Computed values

[transition-state theory on ωB97M-V//r²SCAN+rVV10] α-cristobalite SiO2(101) with 4.9 Cl per nm², Mo(CO)6 adsorbed, 1.63 nm² cell (remark: not checked against measurements): log10[k_des,mol (s⁻¹)] at 150 °C = 12.0, log10[k_des,mol (s⁻¹)] at 250 °C = 12.9
[ωB97X-D3(BJ)] intermediate of the gas-phase ligand exchange ScCp2Cl + AlH3 → ScHCp2 + AlH2Cl, singlet, with both the old and the new bonds: S − S(separated reactants) at 298 K and 1 bar = -165.2 J/(mol K), scandium–aluminum interatomic distance for the additional bond joining the reactants = 3.02 angstrom, Mayer bond index of the additional Sc–Al bond joining the two reactants = 0.22, total Hirshfeld charge of the reactant 1 fragment = 0.16 e
[HSE06 (relaxed in HSE06)] O vacancy holding two H in amorphous In-Ga-Zn oxide (In:Ga:Zn = 3:2:1) (remark: a learned potential made the glass; not checked against measurements; the RPA puts such levels lower in energy): site-to-site variation (standard deviation) of the +2/0 defect level = 0.18 eV, transition energy E(+2/0), standard deviation over sites, after any downhill jump in each charge state = 0.24 eV
[ωB97X-D3(BJ)] gas-phase reaction MoH2Cp2 + HOSiH2OSiH2OH → MoH(OSiH2OSiH2OH)Cp2 + H2, second reactant: a molecular model of a pair of neighbouring silanols; surface modeled: silica: H-O Mayer bond order (longer reacting bond in the second reactant) = 0.93
[HSE06 on r²SCAN+rVV10 geometries] Er-substituted polar orthorhombic Hf0.5Zr0.5O2 with Er on 12.5% of cation sites and 3.12% of the O sites vacant to compensate it, stress-free, one quasi-random Hf14Zr14Er4O62 cell, uniform polarization reversal through the tetragonal structure (remark: not checked against measurements; the reversed state isn't stable): barrier height to the tetragonal (t) phase = 21.6 meV per formula unit
[DFT (r2SCAN)] additional magnesium atom in an amorphous SiBCN matrix containing 8% hydrogen, charge 0, mean over cells (remark: the glass is a bond-switching model; the guest binds to a flaw of the glass in some cells): Q_Bader(Mg) at the initial minimum of the migration path = 1.72 e, total magnetic moment in the initial state of migration = 0 μB, dNN(Mg) in the initial state of migration = 2.05 angstrom, lattice strain energy of the amorphous network before the migration jump = 2.34 eV
[ωB97M-V/C-PCM//B3LYP-D4] nucleophilic attack by F⁻(aq) on the SiON model cluster Si(OSiH3)2(OH)-NHSiH3 with rupture of the Si–N bond, 3 further explicit waters, etchant at 1 mol/L, associative path (remark: this method missed its lab check; the change with temperature is unreliable; ωB97M-V's Si-N barriers are far below those from measured etch rates): log10 k (Eyring, per bond, k in s⁻¹, 80 °C, 1 M etchant) = 1.9
[one-shot HSE06 on r²SCAN+rVV10 orbitals and geometries] freestanding (11-20)-oriented α-Al2O3 (corundum structure, R-3c) film 6 cation layers thick, indexed on a 4.8 × 4.8 × 13.0 Å cell, with 2 H2O taken up on each face per 36 Å² cell (remark: not checked against measurements; sensitive to the arrangement of H; the k-mesh can miss a band edge): mean electron affinity χ of the two faces, referenced to the bulk conduction band minimum = -0.83 eV
[transition-state theory on HSE06-D3(BJ)//r²SCAN+rVV10] AlN(0001) with a mixed 3:1 NH2:NH3 termination, one group on every top Al atom, reaction N-H* + HfCpCl3 → N-HfCl3* + CpH (HfCpCl3 = trichloro(cyclopentadienyl)hafnium), 1.00 nm² cell, gas at 10 Pa (remark: r2SCAN+rVV10 missed its lab check on sticking probabilities; the polar slab has an unscreened field; the saddle may be that of another motion; with estimated vibrations): log10 of the surface reaction rate constant relative to the adsorbed state, k in s⁻¹, T = 250 °C = -3.6
[spin-polarized r²SCAN+rVV10 on geometries relaxed without spin] a shorted capacitor of wurtzite AlN (0001) between Pd(111) electrodes, 8 cation planes thick, fcc Pd strained to fit the film, abrupt single-domain model (remark: the same calculation in r2SCAN+rVV10 missed its lab check; includes any change in the interface's bonding): n-type Schottky barrier for P away from the electrode relative to P toward it = 0.38 eV
[harmonic transition-state theory on optB88-vdW//rev-vdW-DF2] reaction of adsorbed Al(CH3)3 with adsorbed RuOF4 to form adsorbed Al(CH3)3F and RuOF3 on Ru(0001) (remark: the same calculation in rev-vdW-DF2 missed its lab check on barriers; a bond is so stretched that an adsorbate may be little more than its pieces; a pose with a barely broken bond is lower; only an estimate, as no saddle converged): log10 of the reverse reaction rate per site in s⁻¹ at unit coverages and 300 °C = -3.5
[RPBE] Σ13 (320)[001] symmetric tilt grain boundary in rock-salt ZrN (remark: not checked against measurements): GBE (grain boundary energy) = 1.817 J m-2